Simulation summary

RhSBr in P3m1, no. 156
functional: rev-vdW-DF2
modulus of rigidity (Hill average): 19.43 GPa
VRH Young's modulus: 50.00 GPa
C11: 123.5 GPa
C12: 34.80 GPa
C13: 21.19 GPa

Ga3Rh2Ru in P4/mmm, no. 123
functional: MACE-MPA-0 (machine-learned potential)
modulus of rigidity (Hill average): 78.47 GPa
VRH Young's modulus: 206.9 GPa
C11: 290.8 GPa
C12: 141.2 GPa
C13: 137.1 GPa
C33: 297.6 GPa

K2TeO4 in I4/mmm
functional: SevenNet-0 (machine-learned potential)
modulus of rigidity (Hill average): 39.44 GPa
VRH Young's modulus: 97.87 GPa
C11: 164.1 GPa
C12: 19.77 GPa
C13: 27.84 GPa
C33: 99.06 GPa

CoNi7 in P-6m2
functional: EAM (force field)
modulus of rigidity (Hill average): 72.84 GPa
VRH Young's modulus: 189.9 GPa
C11: 298.4 GPa
C12: 140.8 GPa
C13: 82.48 GPa
C33: 259.4 GPa

HgPbSe in P3m1
functional: PBEsol
modulus of rigidity (Hill average): 11.91 GPa
VRH Young's modulus: 30.69 GPa
C11: 44.80 GPa
C12: 9.62 GPa
C13: 19.99 GPa
C33: 29.60 GPa

Zr4Mg5 in I4/mmm, no. 139
functional: EAM (force field)
modulus of rigidity (Hill average): 27.81 GPa
VRH Young's modulus: 74.82 GPa
C11: 118.8 GPa
C12: 40.91 GPa
C13: 78.04 GPa
C33: 100.7 GPa

CoMg4STe4 in I-4, no. 82
functional: PET-OMat-S (machine-learned potential)
modulus of rigidity (Hill average): 14.81 GPa
VRH Young's modulus: 39.56 GPa
C11: 56.28 GPa
C12: 30.50 GPa
C13: 33.87 GPa
C33: 52.64 GPa

Mg8S5Se2Te in P3m1
functional: PET-OMat-S (machine-learned potential)
modulus of rigidity (Hill average): 17.07 GPa
VRH Young's modulus: 45.76 GPa
C11: 71.60 GPa
C12: 38.19 GPa
C13: 31.72 GPa
C33: 82.61 GPa